compound  symmetry  theory  average QTAIM charge of Ba [e]  average QTAIM charge of Ga [e]  average QTAIM charge of Al [e]
tetragonal AlBa4Ga4  P4_2/n, no. 86  r2SCAN  0.95  -1.06  0.45